* YPdIn6 [P4/mmm]: r2SCAN meta-GGA principal component of the electric field gradient at the yttrium site 4.35 ×10²¹ V/m², EFG asymmetry (Y) 0.00
* orthorhombic PuMnCsS3 [Cmcm]: r2SCAN+rVV10 principal component of the electric field gradient at the cesium site 5.69 ×10²¹ V/m², EFG asymmetry (Cs) 0.33, magnitude of CQ(Cs) 0.472 MHz, highest nuclear quadrupole resonance frequency of cesium 0.100 MHz, principal component of the electric field gradient at the manganese site -4.46 ×10²¹ V/m², EFG asymmetry (Mn) 0.48
* monoclinic NiAgCl2F3 [C2/c]: r2SCAN+U shifted to the HSE06 gap computed energy difference ΔE (absorption onset minus band gap) 0.18 eV, direct absorption edge (α = 10 μm⁻¹) 1.79 eV, direct absorption coefficient at 589 nm 21 per μm, ideal solar cell efficiency η (thickness L = 0.5 μm, direct absorption) 26.2 %
* hexagonal Al13Pt9Sr4 [P-6m2]: r2SCAN meta-GGA N(EF) with SOC 0.43 per eV per atom
* cubic RhCoSc2 [Fm-3m]: r2SCAN meta-GGA 3d-projected local density of states at the Fermi level per eV per scandium atom 0.21, 3d-projected local density of states at the Fermi level per eV per cobalt atom 0.11, 4d-projected local density of states at the Fermi level per eV per rhodium atom 0.15
* W3MoSe8 [P-6m2]: r2SCAN+rVV10 average QTAIM atomic volume of W 14.2 Å³, average QTAIM atomic volume of Mo 13.8 Å³, average QTAIM atomic volume of Se 23.9 Å³
* Ni2AuSn4 [R-3m]: r2SCAN meta-GGA volume-normalized absorption cross section of a small nanosphere in water (400–700 nm) 12 μm²/μm³, volume-normalized absorption cross section of a small nanosphere in water (700–1350 nm) 4.3 μm²/μm³
* tetragonal BiPd2LaSb [P4/nmm]: r2SCAN meta-GGA plasma energy 3.60 eV, rms electron group velocity at EF 4.70 ×10⁵ m/s, resistivity–mean free path product (ρλ) 20.2 ×10⁻¹⁶ Ω m², smallest intraband plasma frequency 3.14 eV, ωp,max 3.81 eV, ρ × λ (best axis) 17.5 ×10⁻¹⁶ Ω m²
* BaMgAgGa2 [Imm2]: r2SCAN meta-GGA average interband dielectric loss factor ε″ over the 800–2500 nm band 27
* orthorhombic AlFe6Si [Cmmm]: r2SCAN meta-GGA average QTAIM atomic volume of Fe 12.3 Å³, average QTAIM atomic volume of Al 7.3 Å³, average QTAIM atomic volume of Si 13.8 Å³
* tetragonal Ga4Zn3PdY2 [P-4m2]: r2SCAN meta-GGA bandwidth of hyperbolic dispersion 0.00 eV, average interband dielectric loss factor ε″ over the 800–2500 nm band 33
* tetragonal GaPt4Pu2Si3 [P-4m2]: r2SCAN meta-GGA 6d-projected local density of states at the Fermi level per eV per plutonium atom 0.56, 5f-projected local density of states at the Fermi level per eV per plutonium atom 1.36, 5d-projected local density of states at the Fermi level per eV per platinum atom 0.33, 4s-projected local density of states at the Fermi level per eV per gallium atom 0.033, 4p-projected local density of states at the Fermi level per eV per gallium atom 0.42, 3p-projected local density of states at the Fermi level per eV per silicon atom 0.33
* rhombohedral AlMg3La2 [R-3m]: r2SCAN meta-GGA imaginary part of the dielectric constant due to interband transitions at 0.5 eV 58, imaginary part of the dielectric constant due to interband transitions at 0.75 eV 53, imaginary part of the dielectric constant due to interband transitions at 1 eV 45, imaginary part of the dielectric constant due to interband transitions at 1.25 eV 35, imaginary part of the dielectric constant due to interband transitions at 1.5 eV 31, imaginary part of the dielectric constant due to interband transitions at 2 eV 20
* GaCrS3 [C2/c]: r2SCAN meta-GGA modulus of rigidity (G) 46.8 GPa, elastic modulus (E) 118 GPa, Poisson's coefficient ν 0.27, D_calc 3.85 g/cc, modulus of hydrostatic compression 84.2 GPa, universal elastic anisotropy index 0.18
* trigonal TiNaIO6 [P-31c]: r2SCAN meta-GGA effective mass of holes in the a–b plane 4.5 mₑ, hole mass parallel to the c-axis 23 mₑ
* orthorhombic ZnP3 [Pmmn]: r2SCAN meta-GGA principal component of the electric field gradient at the zinc site -0.73 ×10²¹ V/m², EFG asymmetry (Zn) 0.84, magnitude of CQ(Zn) 2.14 MHz, highest nuclear quadrupole resonance frequency of zinc 0.582 MHz